Computed values

Ni1 S1 Sn1 (Pca2_1)
functional: r2SCAN+rVV10
formation energy: -0.46 eV/atom

Lu4Zr3O12 (P-1)
functional: r2SCAN meta-GGA
formation energy: -3.82 eV/atom